{"formula": "ordered Cd0.75Zn0.25S0.5Te0.5", "sg": "P3m1", "xc": "PBEsol", "E_form [eV per atom]": -0.49}
{"formula": "ZrCo2NiSi5", "sg": "P3m1", "xc": "PBEsol", "E_form [eV per atom]": -0.56}
{"formula": "YNi2P2", "sg": "P4/nmm", "xc": "PBEsol", "E_form [eV per atom]": -1.09}
{"formula": "Cu3GeTe4", "sg": "I-42m", "xc": "PBEsol", "E_form [eV per atom]": -0.07}
{"formula": "MgMn2SeTe2", "sg": "Immm", "xc": "HSE06", "remark": "not the ground state; doubtful: it includes the strain energy of another functional's geometry", "E_form [eV per atom]": -0.82}
{"formula": "TiInF6", "sg": "R-3", "xc": "SevenNet-l3i5 (machine-learned potential)", "remark": "doubtful: it relaxed to a cell whose proportions differ from the given one's by over 8%", "E_form [eV per atom]": -2.99}
{"formula": "Sn2VSe4Te2", "sg": "P3m1", "xc": "r2SCAN+rVV10", "E_form [eV per atom]": -0.20}
{"formula": "TiMnFePt", "sg": "Pmmm", "xc": "PBEsol", "E_form [eV per atom]": -0.41}